First-principles data

r²SCAN+rVV10 run on CrPtPd6 (P4/mmm), neutral vacant Pd site (site 1 of 2), cell size N_atoms = 32 finished: average DOS within approximately ±0.4 eV of the Fermi level = 1.219 states/eV per atom, spin polarization around the Fermi energy = 37.70 %, max. atomic spin moment ms = 3.507 μ_B